Q: What does GGA-PBE give for cubic MnVSe in F-43m?
A: The electron band mass is 0.41 m_0.

Q: What does r²SCAN give for orthorhombic AuGaS3 in Pmma?
A: The electron band mass is 0.29 m_0.

Q: What does r²SCAN+rVV10 give for monoclinic Mg3Ga2As4 in C2?
A: The electron band mass is 0.18 m_0.

Q: What does r²SCAN+D4 give for 2H-MoSeS in P63mc?
A: The electron band mass is 0.66 m_0.